At the HSE06 on r²SCAN+rVV10 geometries level, anatase TiO2 with 4 F for O and 1 Ti vacancy in 16 formula units (lowest arrangement found, stress-free) (remark: the same calculation in r2SCAN+rVV10 missed its lab check; these methods wrongly put other TiO2 phases below rutile) shows an energy relative to rutile of -64.4 meV per formula unit.
At the hybrid DFT (HSE06) level, O at an interstitial site in diamond (C) shows a nearest-neighbour O–C distance, charge state 0 of 1.26 angstrom.
At the DFT (r2SCAN) level, a-InGaZnO (In:Ga:Zn = 1:3:2) with one O atom replaced by N (at an O site originally bonded to Ga at 1.82 Å, Ga at 1.88 Å, Zn at 1.94 Å) (remark: a learned potential made the glass; not checked against measurements, and a related check on crystals missed; the RPA puts such levels lower in energy; one site in one model) shows a (+/−) level's depth below the conduction band minimum of 0.96 eV.
At the r²SCAN+rVV10 level, GaN (wurtzite), Ca content 16.7% and Ti content 16.7% of cation sites ((0001) film at 0% biaxial strain, one quasi-random Ga32Ca8Ti8N48 cell) (remark: not checked against measurements) shows a κ⊥ (static, perpendicular to c, fixed strain) of 11.67 and a static dielectric constant parallel to c at constant strain, ε∥^S of 13.84.
According to harmonic transition-state theory on r²SCAN+rVV10//rev-vdW-DF2, the reaction Ru(Me-amd)2(CO)2* → Ru(CH3NC(CH3)NCH2)(Me-amd)(CO)2* + H* on Al-terminated RuAl(100) (Me-amd: N,N'-dimethylacetamidinate) (remark: the same calculation in rev-vdW-DF2 missed its lab check on barriers) has a log10 of the forward rate constant in s⁻¹ at 200 °C of -3.2, a log10 of the forward rate constant in s⁻¹ at 300 °C of -0.4, a log10 of the forward rate constant in s⁻¹ at 400 °C of 1.6, a base-10 logarithm of the per-site reverse rate constant in s⁻¹ at 300 °C and unit coverages of -14.6 and a log10 of the fraction of gas-phase collisions with the surface that lead to reaction at 300 °C of -3.2.
At the r²SCAN+rVV10 level, the reaction butanal → C4H8O* (in which the surface's O-Si bond parts) on amorphous SiO2 with 4.1 OH per nm² (1.45 nm² cell) (remark: this method missed its lab check on barriers; one patch of a glass that a learned potential made; the slab has a lower form) shows an activation energy from the adsorbed state of 1.85 eV and a transition-state energy referenced to the reactants at infinite separation of 0.66 eV.
According to DFT (r2SCAN), B interstitial at the 30° Shockley partial dislocation in cubic Si in Fd3̄m (Burgers vector 1/6⟨112⟩, line along ⟨110⟩, glide plane (111), core structure: glide set, with its core atoms paired along the line, one defect per 15.4 Å of line) (remark: not checked against measurements) has a +1/0 charge-state transition energy at the dislocation core, referenced to the bulk valence band edge of 0.20 eV, a 0/-1 charge-state transition energy at the dislocation core, referenced to the bulk valence band edge of 0.44 eV and a charge transition level ε(+1/-1) in the bulk, relative to the VBM of 0.64 eV.
At the r²SCAN-D4//ωB97X-D3(BJ) level, the gas-phase dissociative ionization e⁻ + AlHMeCl → AlHMe + Cl⁺ + 2 e⁻ (remark: not checked against measurements) shows a reaction threshold energy from thermochemistry at 0 K of 18.16 eV.
According to harmonic transition-state theory on r²SCAN+rVV10//rev-vdW-DF2, AlH₂(CH₃)(ads) → AlH₂(ads) + CH₃(ads) on mixed-terminated (Al/Ir) IrAl(110) (remark: the same calculation in rev-vdW-DF2 missed its lab check on barriers; the barrier may be far too high, as the path may not begin at the reactant's lowest pose) has a log10 of the fraction of gas-phase collisions with the surface that lead to reaction at 300 °C of 0.0.
According to PBE0-D3(BJ)//ωB97X-D3(BJ), dissociative electron attachment to gas-phase OsOF₄ yielding O⁻ and OsF₄ (remark: not checked against measurements; a ground state's spin is unsure) has a reaction threshold energy from thermochemistry at 0 K of 3.22 eV.
According to PBEsol on r²SCAN+rVV10 geometries, Lu substituting for Al at the 180° domain wall on (112̄0) in wurtzite AlN (the armchair inversion boundary, charge 0, one defect per 107 Å² of wall) (remark: not checked against measurements) has a defect binding energy at the domain wall, where positive values favor binding of 0.020 eV and a magnitude of the defect energy difference between the two domains of 0.000 eV.
According to ωB97M-V//ωB97X-D3(BJ), the gas-phase dissociation Ge(tBu)Cl3⁺ → Ge(tBu)Cl2⁺ + Cl (remark: not checked against measurements) has a 0 K dissociation energy of 1.92 eV.
At the rev-vdW-DF2 level, the elementary step SiI₂OC(CH₃)(CHC(CH₃)(O))* → SiIOC(CH₃)(CHC(CH₃)(O))* + I* over the Ni/Si-terminated NiSi(111) slab (remark: not checked against measurements) shows a reaction energy at infinite separation of the adsorbed species of -0.53 eV.
At the r²SCAN+rVV10 level, monoclinic (P21/c) ZrO2 with Mo on 12.5% of the cation sites and compensating vacancies on 6.25% of the cation sites (stress-free, one quasi-random Zr26Mo4O64 cell) shows a Born effective charge Z* of Mo (average) of 5.97 e, a Born effective charge Z* of Zr (average) of 5.41 e and a Born effective charge Z* of O (average) of -2.57 e.
According to DFT (PBEsol), the band of the bend of OH bonded to three Mg and Mo (the lower in wavenumber of 2 such; one mode per cell) at the reacting site after the step O-H* + MoO2Cl2 → O-MoO2Cl* + HCl on hydroxylated MgO(111), with 13.1 bridging OH per nm² (0.9 nm² cell) (remark: such values missed their lab check in r2SCAN+rVV10; the product may have lower forms) has a harmonic vibrational wavenumber ν̃ of 768 cm-1.
At the rev-vdW-DF2 level, cyclo[CH(CH2CH3)CH2CH2CH2CH2CH2] adsorbed on Mo(110) (remark: this method missed its lab check) shows an adsorption energy ΔE_ads (exothermic negative) of -0.82 eV and an E_f (vs. CH₄(g), H₂(g)) of 4.18 eV.